| formula | method | interface spacing [angstrom] |
|---|---|---|
| LiGaO$_{2}$(010) (β-NaFeO2 structure) with a Sb(0001) overlayer | r2SCAN+rVV10 | 2.12 |
| Ag(111) on Cu2O(111) (cuprite structure) | r2SCAN+rVV10 | 1.94 |
| LaScO$_{3}$(001) (orthorhombic perovskite structure) with a Co(0001) overlayer | r2SCAN+rVV10 | 1.73 |
| Sr(001) on CaF2(110) (fluorite structure) | r2SCAN+rVV10 | 2.13 |
| Sr-ended SrHfO$_{3}$(101) (orthorhombic perovskite structure) with a Cu(001) overlayer | r2SCAN+rVV10 | 2.31 |
| YOF(0001) (rhombohedral oxyfluoride structure) with a Sb(0001) overlayer | r2SCAN+rVV10 | 3.06 |
| SrF$_{2}$(110) (fluorite structure) with a Ti(0001) overlayer | r2SCAN+rVV10 | 2.21 |
| La$_{2}$SiO$_{5}$($\bar{1}$01) (X1 oxyorthosilicate structure) with an Ir(001) overlayer | r2SCAN+rVV10 | 1.63 |
| YF$_{3}$(010) (β-YF3 structure) with an AgMg(110) overlayer | r2SCAN+rVV10 | 2.35 |
| Ta(110) on Al2O3(11−20) (corundum structure) | r2SCAN+rVV10 | 1.54 |
| SnO2-ended BaSnO$_{3}$(001) (cubic perovskite structure) with a Pd(111) overlayer | r2SCAN+rVV10 | 2.19 |
| Ag(111) on WO3(−101) (monoclinic tungsten trioxide structure) | r2SCAN+rVV10 | 1.72 |
| TiN(001) on CeO2(111) (fluorite structure) | r2SCAN+rVV10 | 1.98 |
| WO$_{3}$($\bar{1}$01) (monoclinic tungsten trioxide structure) with a Cu(111) overlayer | r2SCAN+rVV10 | 1.44 |
| YF$_{3}$(010) (β-YF3 structure) with an Al(111) overlayer | r2SCAN+rVV10 | 2.12 |
| BaF$_{2}$(111) (fluorite structure) with a W(110) overlayer | r2SCAN+rVV10 | 2.23 |
| LaOBr(001) (matlockite structure) with an Ir(001) overlayer | r2SCAN+rVV10 | 2.45 |
| CaCO$_{3}$(10$\bar{1}$4) (calcite structure) with a Tl(0001) overlayer | r2SCAN+rVV10 | 2.83 |
| CaF$_{2}$(111) (fluorite structure) with an Os(0001) overlayer | r2SCAN+rVV10 | 2.24 |
| Ni(001) on SrHfO3(001) (orthorhombic perovskite structure) | r2SCAN+rVV10 | 1.47 |
| Ni(001) on Si-ended La2SiO5(010) (X1 oxyorthosilicate structure) | r2SCAN+rVV10 | 1.57 |
| Ga$_{2}$O$_{3}$(01$\bar{1}$2) (corundum structure) with an Au(001) overlayer | r2SCAN+rVV10 | 2.17 |
| ThO$_{2}$(111) (fluorite structure) with a TiN(001) overlayer | r2SCAN+rVV10 | 2.22 |
| BeAl$_{2}$O$_{4}$(100) (olivine structure) with a CuAu(101) overlayer | r2SCAN+rVV10 | 2.01 |